Calculated properties

Crystal & Case & Method & Remark & Result \\
\hline
CH$_3$-terminated α-cristobalite SiO$_2$(101) (4.9 Si-CH$_3$/nm²) & N atom (in C4H12N2Sn, which has no bond to the surface; bonded to 2 C and Sn; one of 2 alike) of reacted Sn(NMe2)4 (split into C7H21N3Sn (with CH3 from the slab, with no bond to the surface) and C2H6N (on Si)), θ = 0.61 nm⁻² & PBEsol ΔSCF on r²SCAN+rVV10 geometries & not checked against measurements; other products may be lower & core-level N 1s binding-energy shift (relative to N bonded to 2 C and Sn in gaseous Sn(NMe2)4) -1.38 eV \\
fluorinated m-HfO$_2$($\bar{1}$11) slab with 18.3 F atoms per nm² of surface & N atom (bonded to 2 C and Hf; one of 2 alike) of intact adsorbed Hf(NMe2)4, θ = 0.76 nm⁻² & r²SCAN ΔSCF on r²SCAN+rVV10 geometries & its lab check passed, but had no case like this; the surface is metastable, as it has a lower form; a bond of the surface opens & core-level N 1s binding energy (from the vacuum level of the adsorbate-free surface, calibrated to one measured line) 404.75 eV \\
non-crystalline InGaZnO$_4$ formed by cooling at 270 kelvin per picosecond & Ga atom (bonded to 4 O; 3.48 Å from the defect) at an O vacancy holding one H (charge -1; as H on metal; the missing O was bonded to 2 In and 1 Ga; nearest metals Zn at 1.7 Å, In at 2.0 Å, In at 2.5 Å, Zn at 3.0 Å and Ga at 3.5 Å) & HSE06 on r²SCAN geometries & such values missed their lab check; a learned potential made the glass; it may ionize in a larger cell; metals trap two of the electrons, and in HSE06 such forms are almost never as stable as charge +1 & quadrupole coupling C_Q of ⁷¹Ga 20.2 MHz \\
O(2×1)/Mo(110) (θ = 0.50 ML, threefold hollow) & reaction H2 → H* + H* (dissociative adsorption), slab model with a 1.12 nm² lateral cell & rev-vdW-DF2//r²SCAN+rVV10 & not checked against measurements & adsorption energy before reaction (negative if bound) -0.03 eV; reaction energy (from the separated reactants to the product) -0.77 eV \\
initially unpassivated ruthenium (0001) surface with fluorine adsorbed to an areal density of 4.0 atoms/nm² & reaction F(g) → F(surface), periodic surface cell, 0.76 nm² in area & r²SCAN+rVV10 & this method missed its lab check & mean reaction energy (from zero up to this coverage) -4.21 eV \\
Si & B$_{Si}$–Au$_{Si}$ pair, charge 0, spin 1, about C1 symmetry, nucleus: Si with 4 Si at 2.35 to 2.39 Å, 3.6 Å from the atom with the most spin, mean of 2 alike & DD-PBE0 on HSE06 geometries & the ground state is unsure; the isotropic part lacks core polarization & isotropic ²⁹Si hyperfine coupling a -19.4 MHz; axial ²⁹Si hyperfine coupling b (A∥ = a + 2b) -3.20 MHz \\